* monoclinic HfO2, interstitial Rh atom, net spin moment: 1 μB for charge +2, 0 μB for charge +1: DFT (r2SCAN) configuration-coordinate difference ΔQ between the q = +2 and q = +1 equilibrium geometries 2.44 amu^½ Å, peak atomic displacement for the +2/+1 charge-state pair 0.16 Å
* beta-Si3N4, Se substitutional on N, N site, CN = 3 (Si), d_avg = 1.74 Å, M = 0 μB (q = +1), 1 μB (q = 0), metastable at q = 0: hybrid DFT (HSE06) (remark: one charge is never the lowest (negative U)) configuration-coordinate difference ΔQ between the q = +1 and q = 0 equilibrium geometries 2.06 amu^½ Å, peak atomic displacement for the +1/0 charge-state pair 0.21 Å